First-principles data

[optB88-vdW//rev-vdW-DF2] the reaction TiBr4* + SiH3* → TiBr3* + SiH3Br* on Si-terminated TiSi(210) (axes b < c < a) (remark: this method puts whole depositions too far uphill): reaction energy E_rxn, non-interacting separate adsorbates = -0.07 eV
[LAK on r²SCAN geometries] a-Ga₂O₃, Ga atom (neighbours O at 1.85, 1.88 and 1.89 Å; H at 2.06 Å; nearest metal Ga at 2.71 Å; 1.79 Å from the defect) with the most spin in its sphere at an O vacancy holding one H (charge 0; as H on metal; the missing O was bonded to 3 Ga; nearest metals Ga at 1.6 Å, Ga at 1.8 Å, Ga at 2.0 Å, Ga at 3.2 Å and Ga at 3.4 Å) (remark: a learned potential made the glass; this form is never the stable one in HSE06): s contribution to the local spin moment in the PAW sphere = 0.064 electrons, p-orbital spin population in the atom's PAW sphere = 0.062 electrons, atomic d spin population ρ_d within the PAW radius = 0.010 electrons
[r²SCAN+rVV10//rev-vdW-DF2] surface reaction NH₃(ads) + O(ads) → NH₂(ads) + OH(ads) on Ni-terminated δ-Ni₂Si(100) in the b < a < c setting (remark: the same calculation in rev-vdW-DF2 missed its lab check): barrier height from the separately adsorbed reactants = 0.79 eV
[LAK on r²SCAN geometries] amorphous Ga-Zn oxide (Ga:Zn = 1:2), Ga atom (neighbours O at 1.89, 1.96, 1.98 and 2.08 Å; H at 1.63 Å; nearest metal Ga at 2.96 Å; 1.63 Å from the defect) at an O vacancy holding one H (charge -1; as H on metal; the missing O was bonded to 1 Ga and 3 Zn; nearest metals Zn at 1.5 Å, Zn at 1.6 Å, Zn at 1.8 Å, Zn at 2.0 Å and Zn at 3.3 Å) (remark: such values missed their lab check; a learned potential made the glass; metals trap two of the electrons, and in HSE06 such forms are almost never as stable as charge +1): C_Q (e²qQ/h) of ⁷¹Ga = -26.0 MHz, asymmetry η_Q of the quadrupole coupling tensor = 0.61
[LAK] tetragonal InPd₂Y₂ (P4/mbm), after r2SCAN structural relaxation: average carrier speed at the Fermi level = 4.81 ×10⁵ m/s
[r²SCAN+SOC + Boltzmann transport with a constant relaxation time] CaNiGe2 (Cmcm), r2SCAN structure, axes c < a < b (remark: the same calculation in r2SCAN missed its lab check on Hall coefficients for a constant mean free path; a component's sign depends on the scattering that is assumed): weak-field ordinary Hall coefficient at 295 K with the magnetic field along the a axis = 2.71 ×10⁻¹⁰ m³/C, low-field Hall coefficient R_0 for H ∥ b at T = 295 K = 0.240 ×10⁻¹⁰ m³/C, low-field ordinary Hall coeff. (295 K, B ∥ c, n-type negative) = 1.14 ×10⁻¹⁰ m³/C, ordinary Hall coefficient R_0 in the weak-field limit at 295 K, averaged over directions (negative for electron-like carriers) = 1.36 ×10⁻¹⁰ m³/C
[HSE06 on r²SCAN geometries] amorphous InGaZnO_x (In/Ga/Zn molar ratio 2/2/1), O atom (bonded to 2 In and 1 Ga at 1.89 to 2.31 Å), defect-free quenched configuration #1 (remark: such values missed their lab check; a learned potential made the glass): nuclear quadrupole coupling constant C_Q of ¹⁷O = -3.81 MHz
[DFT (r2SCAN)] a Si dangling bond (backed by two O and one Ge) near the interface of SiO2 on Ge(001), 1.1 Å into the amorphous SiO2 from interface 2, total charge 0, reaction: Si-H → bare Si + H in a nearby bond (remark: one path at one site in one model; a route with other bond changes is lower; only H's modes are counted, with one too many at the saddle; the same calculation in HSE06 missed its lab check): change in forward barrier height due to zero-point energy, for hydrogen = -0.102 eV, zero-point energy contribution to the forward reaction barrier for deuterium = -0.072 eV, zero-point energy correction to the reverse barrier for hydrogen = -0.043 eV, change in reverse barrier height due to zero-point energy, D case = -0.030 eV, reaction-energy shift from zero-point motion for ¹H = -0.059 eV, ΔZPE of reaction for D = -0.042 eV
[one-shot HSE06 on r²SCAN+rVV10 orbitals and geometries] free-standing ZrO₂ slab (parent phase: tetragonal P42/nmc, orientation: (101), cation layers: 5), H₂O adsorbed on both surfaces at 1 per 45 Å² each, indexed to lattice parameters 3.6, 3.6 and 5.2 Å (remark: not checked against measurements): ΔE vs. bulk m-phase (P21/c) and free H₂O at 0 K = 272.1 meV per cation, energy of the parent bulk crystal relative to the bulk monoclinic (P21/c) phase = 96.6 meV per cation
[HSE06 on r²SCAN geometries] amorphous In-Ga-Zn oxide (In:Ga:Zn = 1:2:1), O atom (bonded to 2 In and 1 Ga; 3.66 Å from the defect) at interstitial H (charge -1; as H on metal; nearest metals Zn at 1.7 Å, Ga at 1.9 Å, Zn at 2.6 Å, Ga at 2.9 Å and In at 3.0 Å) (remark: such values missed their lab check; a learned potential made the glass; usually not the lowest form at this charge; includes a lasting rearrangement of the glass): nuclear quadrupole coupling constant C_Q of ¹⁷O = 5.17 MHz
[HSE06 on r²SCAN geometries] cubic BN (F-43m), Sc substituting for B at the (111) coherent twin boundary, rotational twin, charge state 0 (remark: not checked against measurements): E_seg at the site nearest the fault plane, negative for binding = -0.123 eV, E_seg at the most stable site near the fault, negative for binding = -0.572 eV
[transition-state theory on HSE06-D3(BJ)//r²SCAN+rVV10] amorphous Al₂O₃ with 7.2 OH per 100 Å² of surface, reaction O-H* + MoCl5 → O-MoCl4* + HCl at a full inhibitor layer of trichloro(propyl)silane (bound by Si(nPr)Cl3 + H* → SiC3H7Cl2* + HCl; 2.7 per nm²), less one molecule per cell,, 1.11 nm² supercell, gas pressure 10 Pa (remark: not checked against measurements; one patch of a glass that a learned potential made; the slab has a lower form; with estimated vibrations): Arrhenius activation energy of the reaction from the adsorbed state at 400 °C = 1.10 eV, base-10 logarithm of the unimolecular rate constant from the adsorbed state in s⁻¹ at 400 °C = 4.9, log10 of the backward rate constant (s⁻¹) at 400 °C = 8.4, log10 of the reactive sticking probability at 400 °C = -1.9
[RPBE] O at the asymmetric 61.9° grain boundary (1 -5 5)/(-7 -1 1) (Σ17) in fluorite CoSi2, lowest-energy decoration found, 3.96 solute atoms per nm² (remark: not checked against measurements; the solute changed the boundary's structure; a lower structure may exist): mean segregation energy E_seg per solute atom referenced to the lowest-energy site in bulk CoSi₂ (negative = favorable) = -1.68 eV
[harmonic transition-state theory on r²SCAN+rVV10//rev-vdW-DF2] surface reaction SiHCl₂_ads → SiCl₂_ads + H_ads on single-crystal Mo(110) (remark: the same calculation in rev-vdW-DF2 missed its lab check on barriers; further bonds break past the saddle): log10 of the rate constant of the forward reaction in s⁻¹ at 200 °C = 12.6, log10 of the rate constant of the forward reaction in s⁻¹ at 300 °C = 12.8, log10 of the rate constant of the forward reaction in s⁻¹ at 400 °C = 12.9, log₁₀(k_−1/s⁻¹), reverse step, per site with θ = 1 for each reacting adsorbate, T = 300 °C = 10.6
[transition-state theory on optB88-vdW//r²SCAN+rVV10] clean (0001) surface of ruthenium, HfCl4 adsorbed on a full inhibitor layer of butanal (bound by butanal → C4H7O* + ½ H2; 3.8 per nm²), less one molecule per cell,, A = 1.57 nm² per cell (remark: not checked against measurements; the inhibitors move aside, over an unknown barrier; with estimated vibrations): Arrhenius activation energy of molecular desorption at 250 °C = 2.03 eV, log10 of the rate coefficient for molecular desorption in s⁻¹ at 150 °C = -6.6, log10 of the rate coefficient for molecular desorption in s⁻¹ at 250 °C = -1.9, log10 of the rate coefficient for molecular desorption in s⁻¹ at 350 °C = 1.2
[PBE0-D3(BJ)] gaseous GaCl2(OH): shortest Ga-Cl distance, centre to ligand = 2.100 Å, longest Ga-Cl bond length, centre to ligand = 2.114 Å, Ga-O bond distance, center to ligand = 1.756 Å, central Ga atomic charge from intrinsic atomic orbitals = 1.00 e, Bader charge of the central Ga atom = 1.71 e
[DFT (r2SCAN)] bcc Mo(100) capped with a thin melt-quenched TiN layer, 44×10¹⁴ atoms/cm² in the layer, 2-sample average, 159 Å² lateral cell (remark: a learned potential made the layer; the bare face reconstructs in this cell): avg. Mo-N bond length, deposit–substrate = 2.17 Å, avg. Mo-Ti bond length, deposit–substrate = 3.00 Å
[LAK on r²SCAN geometries] amorphous In-Ga-Zn oxide (In:Ga:Zn = 3:1:1), Ga atom (bonded to 4 O; 3.45 Å from the defect) at an O vacancy (charge +2; the missing O was bonded to 2 In and 2 Zn; nearest metals Zn at 2.2 Å, In at 2.4 Å, In at 2.5 Å, Zn at 2.7 Å and Ga at 3.4 Å) (remark: such values missed their lab check; a learned potential made the glass; the sign means little, as η is near 1): C_Q (e²qQ/h) of ⁷¹Ga = 22.6 MHz
[PBE0-D3(BJ)] gas-phase reaction [Y(NMe2)3]2 → 2 Y(NMe2)3 (remark: not checked against measurements): enthalpy of dissociation at 298 K = 241.4 kJ mol⁻¹, entropy change of the reaction at 298 K and 1 bar = 192 J/(mol K)
[LAK on r²SCAN geometries] amorphous In-Ga-Zn oxide (In:Ga:Zn = 1:1:2), In atom (bonded to 5 O at 2.03 to 2.30 Å), defect-free, quenched sample 2 (remark: such values missed their lab check, which had only other elements; a learned potential made the glass): ¹¹⁵In NMR quadrupolar coupling parameter C_Q = -217 MHz
[harmonic transition-state theory on r²SCAN+rVV10//rev-vdW-DF2] the reaction CH3C(CH2)(CH3)N* → CH3C(CH2)CH3* + N* on Si-terminated Mo5Si3(110) (remark: the same calculation in rev-vdW-DF2 missed its lab check on barriers): log10 of the rate constant of the forward reaction in s⁻¹ at 200 °C = 3.2, log10 of the rate constant of the forward reaction in s⁻¹ at 300 °C = 5.1, log10 of the rate constant of the forward reaction in s⁻¹ at 400 °C = 6.5, log₁₀(k_−1/s⁻¹), reverse step, per site with θ = 1 for each reacting adsorbate, T = 300 °C = 1.6
[DFT (r2SCAN)] a-InGaZnO₄ cooled at a rate of 3 × 10¹² K/s, In atom (bonded to 6 O; 3.23 Å from the defect) at an O vacancy holding one H (charge -1; as H on metal; the missing O was bonded to 1 In and 2 Ga; nearest metals Ga at 1.6 Å, In at 1.6 Å, Ga at 2.2 Å, In at 3.1 Å and Ga at 3.6 Å) (remark: not checked against measurements; a learned potential made the glass; metals trap two of the electrons, and in HSE06 such forms are almost never as stable as charge +1; without the cell's charged background, about 0.2 eV higher per unit of positive charge; with the core hole its sign may differ): initial-state In 1s core-level binding energy shift relative to the In average in the defect-free film = -0.33 eV, In 1s binding energy shift without final-state effects, relative to the same atom in the absence of the defect = -0.05 eV
[HISS] low quartz (O₂Si), point defect Hg_Si, total spin moment of 1 μB in the -1 charge state and 0 μB in the -2 charge state, with a metastable structure in the -2 charge state (remark: such values missed their lab check): free-to-bound emission linewidth at 0 K (electron capture in charge state -1) = 0.57 eV, PL band width W(0 K) for hole capture by the -2 state = 0.55 eV
[DFT (PBEsol)] anti-NiAs-type NNb, after r2SCAN structural relaxation: ρ₀λ product along a (constant mean free path approximation) = 25.5 ×10⁻¹⁶ Ω m², (ρ₀λ)_c, constant mean free path = 17.1 ×10⁻¹⁶ Ω m², resistivity scaling figure of merit ρλ (constant-λ approximation, from orientation-averaged σ) = 21.9 ×10⁻¹⁶ Ω m²